Simulation summary

The band of the symmetric C-H stretch of CH2 bonded to two C (mixed with the C-H stretch of CH bonded to two C and Ir; the higher in wavenumber of 2 such; 2 modes per cell) at the reacting site after the step O-H* + Ir(EtCp)(cod) → O-Ir(cod)* + EtCpH (cod = 1,5-cyclooctadiene) on (101)-oriented alpha-cristobalite SiO2 with 4.9 Q3 Si-OH surface sites per nm² (1.6 nm² cell) was studied in DFT-PBEsol (remark: not checked against measurements; another conformer than in r2SCAN+rVV10; the product may have lower forms), where its infrared intensity I_⊥ (per cell, field perpendicular to the surface plane) equals 40 km/mol.